Simulation summary

tellurium(VI) oxide (TeO₃) [Pnna, No. 52]; PBEsol+D3(BJ) (remark: doubtful: it includes the strain energy of another functional's geometry); energy relative to the R3̄c phase: 47.91 meV atom⁻¹